Simulation summary

When a scandium-on-antimony substitution in stibnite Sb2S3 (#62) (at the 4c position, 5 × S at ⟨d⟩ = 2.70 Å) is calculated with HSE06, the distance from the Sc atom to its nearest neighbour, S (charge +2) is 2.52 Å, the displacement of the Sc atom from the lattice site (charge +2) is 0.69 Å, the distance from the Sc atom to its nearest neighbour, S (charge 0) is 2.41 Å, the displacement of the Sc atom from the lattice site (charge 0) is 0.23 Å, the distance from the Sc atom to its nearest neighbour, S (charge -2) is 2.48 Å and the displacement of the Sc atom from the lattice site (charge -2) is 0.10 Å.